## WC-type NbN, substitutional rhenium impurity at the niobium site, 1-in-18 replacement
HISS results
electronic density of states near the Fermi level (within about 0.4 eV): 0.080 states/eV per atom

## CrPtNi3 (space group C2/m), (010) surface, 7.2 Å film
DFT-HSE06 results
calculated bandgap: 0.00 eV

## SnSi3CGe3 (space group R3m), Ga substituting for Sn, 1 in 4
DFT (LDA) results
electronic density of states near the Fermi level (within about 0.4 eV): 0.110 states/eV per atom

## SiC (space group P3m1), Ge substituting for C (site 1 of 5), 1 in 35
DD-PBE0 results
calculated largest energy gap near the Fermi level: 2.350 eV
calculated ε(lowest unoccupied) − ε(highest occupied): 2.350 eV
measured: undoped SiC (2H, P63mc): band gap 3.3 eV (indirect)

## NiCu₃ intermetallic (space group P4/mmm)
r2SCAN+rVV10 results
atomic volume: 11.0 Å^3/atom

## Ba₂SbSnP (space group P2₁/m)
DFT-r2SCAN results
E_f: -0.99 eV atom⁻¹

## Pt₄AgCu₅ intermetallic, (101) slab, approximately 8 Å in thickness, {501}-oriented in the parent tetragonal frame, cobalt in place of the outermost copper
DFT-PBEsol results
electronic density of states near the Fermi level (within about 0.2 eV): 0.897 states/eV per atom
spin polarization near E_F: -14.78 %
maximum atom-resolved spin moment: 1.970 Bohr magnetons

## MgZrTiO5 (space group C2/m), (100) surface, 10.0 Å film
DFT-HSE06 results
electron affinity: 3.85 eV

## In₇AsSb₆ (space group R3m), neutral vacancy on the antimony sublattice (site 4 of 6), 42-atom simulation cell, with respect to the elemental phases
DFT-r2SCAN results
E_f: 2.64 eV

## Pt₂In₃ intermetallic (space group P-3m1), substitutional beryllium impurity at the indium site (11-fold site), 1-in-18 replacement
rMS-RPBEl results
electronic density of states near the Fermi level (within about 0.4 eV): 0.243 states/eV per atom

## Mg₂Pt intermetallic (space group I4/mcm), (1 0 1) face, d_slab = 10.5 Å
DFT (LDA) results
remark: doubtful: it includes the strain energy of another functional's geometry
specific surface energy: 1.31 J/m2

## Rb2LiRhBr6 (space group P-3m1), (11-20) surface, 14.5 Å film
DFT-r2SCAN results
calculated min. direct gap: 1.521 eV

## ZrTiCu intermetallic (space group I4mm)
DFT (LDA) results
electronic density of states near the Fermi level (within about 0.2 eV): 0.681 states/eV per atom
⟨v_F⟩: 3.261 10⁵ m/s

## Fe₄Co₂PdNi intermetallic (space group P4mm), substitutional ruthenium impurity at the cobalt site (13-fold site), dopant: Ru, 25%
DFT (LDA) results
electronic density of states near the Fermi level (within about 0.4 eV): 1.240 states/eV per atom
spin polarization near E_F: -6.30 %
net μ_spin per cell: 21.88 Bohr magnetons
maximum atom-resolved spin moment: 2.702 Bohr magnetons

## Sc₄InC₂S (11-20) (space group P-6m2), d_slab = 5.0 Å
vdW-DF3-opt1 results
electronic density of states near the Fermi level (within about 0.2 eV): 0.473 states/eV per atom

## La₂Ir₄InGa₃ intermetallic (space group P-4m2)
DFT-r2SCAN results
length of lattice vector a: 4.327 Å
c lattice constant: 10.49 Å